{"formula": "TaCu", "sg": "P4/mmm", "xc": "PET-OMAD-S (machine-learned potential)", "volume [Å³ per atom]": 14.5}
{"formula": "Mg6CdZnO8", "sg": "C2/m", "case": "+2.25% uniaxial strain along [100]", "xc": "vdW-DF", "volume [Å³ per atom]": 10.8}
{"formula": "AuFeNiPt", "sg": "No. 47", "case": "at a pressure of 8 GPa", "xc": "PET-OMat-S (machine-learned potential)", "volume [Å³ per atom]": 13.2}
{"formula": "Co2NiRuSi8", "sg": "No. 12", "case": "(100) in-plane biaxial strain of +1%", "xc": "PET-OMat-S (machine-learned potential)", "volume [Å³ per atom]": 13.7}